Calculated properties

crystal & symmetry & system & theory & remark & result \\
\hline
hydroxylated α-Al2O3(0001), with 15.3 bridging OH per nm² & - & C atom (in C4FeO4; bonded to O and Fe; C-O 1.15 Å, C-Fe 1.79 Å; one of 2 alike) of the adsorbed product of the step Fe(CO)5 → Fe(CO)4* + CO, coverage 0.73 per nm² & r2SCAN on r2SCAN+rVV10 geometries & the product may have lower forms & C Bader charge (ground state) 0.98 e \\
adsorbate-free Ge(100) with buckled Ge-Ge dimers in a p(2×2) arrangement & - & C atom (bonded to H, 2 C and Ru; one of 9 alike) of intact adsorbed RuCp2, θ = 0.78 nm⁻² & r2SCAN on r2SCAN+rVV10 geometries & partly dissociated, with a bond stretched by over 18% & C Bader charge (ground state) -0.20 e; atoms-in-molecules (AIM) charge on C with the core vacancy present and its charge counted -1.22 e; extra electrons in the adsorbate's Bader volumes with the core hole relative to the ground state (overestimate of charge transfer) 0.28; CLS_max − CLS_min for C 1s over like atoms (initial state) 0.46 eV \\
hydroxylated wurtzite ZnO(0001) with a bridging OH density of 5.6 × 10¹⁴ cm⁻² & - & C atom (bonded to H and 2 O, and to O of the surface) of intact adsorbed HCOOH, θ = 0.92 nm⁻² & r2SCAN on r2SCAN+rVV10 geometries & the slab has an unscreened polarization field; at best metastable, as a reacted form is lower; a bond of the surface opens & C Bader charge (ground state) 1.59 e; atoms-in-molecules (AIM) charge on C with the core vacancy present and its charge counted 0.46 e; extra electrons in the adsorbate's Bader volumes with the core hole relative to the ground state (overestimate of charge transfer) 0.63 \\
cubic InP & F$\bar{4}$3m & nearest-neighbor $\mathrm{C_{P}}$–$\mathrm{Se_{P}}$ pair, charge 0, atom: C with 4 In at 2.20 to 2.24 Å, part of the defect & DFT (r2SCAN) & - & net Bader charge on C in the ground state -1.15 e \\
α-cristobalite SiO$_{2}$(101) surface with 4.9 single silanol groups per nm² & - & C atom (in C5H12CuNO; bonded to 3 H and N; 1.3 Å above the adsorbate-free surface's top heavy atom) of the adsorbed product of the step O-H* + Cu(dmap)2 → O-Cu(dmap)* + Hdmap (dmap = 1-dimethylamino-2-propoxo), θ = 0.61 nm⁻² & r2SCAN on r2SCAN+rVV10 geometries & the product may have lower forms & C Bader charge (ground state) 0.33 e; atoms-in-molecules (AIM) charge on C with the core vacancy present and its charge counted -0.76 e; extra electrons in the adsorbate's Bader volumes with the core hole relative to the ground state (overestimate of charge transfer) 0.10 \\
Os & P6$_{3}$/mmc & C bound to a monovacancy, nearest neighbors of C: 5 Os & DFT (r2SCAN) & - & QTAIM atomic charge q(C) -0.75 e; Bader atomic volume of carbon 8.4 Å^3 \\
clean Cu(111) surface & - & C atom (bonded to H and 2 C, and to Cu of the surface; one of 2 alike) of intact adsorbed tricarbonyl(1,3-cyclohexadiene)ruthenium, θ = 1.14 nm⁻² & r2SCAN on r2SCAN+rVV10 geometries & partly dissociated, with a bond stretched by over 18%; at best metastable, as a reacted form is lower & C Bader charge (ground state) -0.11 e; atoms-in-molecules (AIM) charge on C with the core vacancy present and its charge counted -1.25 e; extra electrons in the adsorbate's Bader volumes with the core hole relative to the ground state (overestimate of charge transfer) 0.79; CLS_max − CLS_min for C 1s over like atoms (initial state) 0.05 eV \\
pristine (0001) facet of β-phase Si$_{3}$N$_{4}$ & - & C atom (in C6H17N2Si; bonded to 3 H and N; C-N 1.50 Å; one of 3 alike) of reacted SiMe2(NMe2)2 (split into C6H17N2Si (on N and Si) and H (on N)), θ = 0.67 nm⁻² & r2SCAN on r2SCAN+rVV10 geometries & the surface is metastable, as it has a lower form; other products may be lower & C Bader charge (ground state) 0.31 e; atoms-in-molecules (AIM) charge on C with the core vacancy present and its charge counted -0.80 e; extra electrons in the adsorbate's Bader volumes with the core hole relative to the ground state (overestimate of charge transfer) 0.17; CLS_max − CLS_min for C 1s over like atoms (initial state) 0.57 eV \\
clean W(110) surface & - & C atom (bonded to O and W, and to 3 W of the surface; C-O 1.27 Å, C-W 2.23 Å, C-surface W 2.08 to 2.65 Å) of intact adsorbed W(CO)6, θ = 0.88 nm⁻² & r2SCAN on r2SCAN+rVV10 geometries & partly dissociated, with a bond stretched by over 18%; at best metastable, as a reacted form is lower & C Bader charge (ground state) 0.09 e; atoms-in-molecules (AIM) charge on C with the core vacancy present and its charge counted -0.55 e; extra electrons in the adsorbate's Bader volumes with the core hole relative to the ground state (overestimate of charge transfer) 1.06 \\
amorphous HfO2 with 6.7 F per nm² & - & C atom (in CHO2; bonded to H and 2 O) of reacted HCOOH (split into CHO2 (on Hf) and H (on O)), coverage 0.84 per nm² & r2SCAN on r2SCAN+rVV10 geometries & one small patch, and a learned potential made the glass; the surface is metastable, as it has a lower form; other products may be lower; less sure, as electrons probably drifted into a level that the hole pulls down & atoms-in-molecules (AIM) charge on C with the core vacancy present and its charge counted 0.51 e; extra electrons in the adsorbate's Bader volumes with the core hole relative to the ground state (overestimate of charge transfer) 0.26 \\